First-principles data

time-dependent LDA run on LaZr2Os5Ir [I4mm] finished: main peak position of the TDDFT energy-loss function = 29.3 eV
hybrid DFT (HSE06) run on monoclinic K₂AuH₃ [C2/c] finished: computed band-gap energy = 1.81 eV
DFT (r2SCAN) run on orthorhombic P₄S [Amm2] finished: static dielectric constant ε0 = 5.7
DFT (r2SCAN) run on cubic PdTl [Pm3̄m] finished: hyperbolic bandwidth = 0.00 eV, chroma = 12, lightness index L* = 81, a* = 4, CIE 1976 colour parameter b* = 11, lowest plasma energy ħω_p over all polarisations = 6.99 eV
r²SCAN+rVV10 run on orthorhombic ordered Rb₀.₅Li₀.₅Cl [Cmcm] finished: net magnetic moment μ = 0.00 μB per atom
r²SCAN+rVV10 run on monoclinic LaGa₂I₅ [P2₁/m] finished: electron density-of-states effective mass = 3.10 m₀, electron effective mass in the lightest direction = 1.87 m₀, energy of the next band above the CBM at the same k-point, relative to the CBM = 0.22 eV, hole DOS mass = 1.61 m₀, smallest principal effective mass of holes = 0.31 m₀, vertical energy spacing from the valence band edge to the next band below = 0.24 eV
DFT (r2SCAN) run on Mg2RuZn [Fm-3m] finished: mass density = 5.76 g cm⁻³, energy above the convex hull of competing phases = 167 meV/atom, energy of cohesion = 2.81 eV atom⁻¹, DOS at the Fermi level = 0.40 per eV per atom
DFT (r2SCAN) run on L12 TiZn3 [Pm-3m] finished: E_form = -0.22 eV atom⁻¹
DFT-PBEsol run on tetragonal BaGaAl₃ [I4mm] finished: net magnetic moment μ = 0.00 μB per atom
DFT (r2SCAN) run on rhombohedral Si₇BC₇N [R3m] finished: net magnetic moment μ = 0.00 μB per atom
hybrid DFT (HSE06) run on orthorhombic K₂O₂ [Cmce] finished: computed band-gap energy = 4.21 eV
DFT (r2SCAN) run on tetragonal SrPo₆Te₂ [P4/nmm] finished: lowest plasma energy ħω_p over all polarisations = 0.02 eV, solar-weighted absorptance of a planar surface = 9 %, localized surface plasmon resonance quality factor −ε1/ε2 at 350 nm = 1.74, R(350 nm) = 68 %, visible light transmittance of a film 10 nm thick = 38 %, ΔR between polarizations at 350 nm = 0 points